With PBE+D3(BJ), we obtain for MoReS4 in Cm an E_f of -0.71 eV per atom. With DFT (PBE), we obtain for Li (metallic lithium) in Fm-3m a N(E) within ~0.2 eV of E_F of 0.497 states/eV per atom and a mean Fermi velocity ⟨v_F⟩ of 7.963 10⁵ m/s.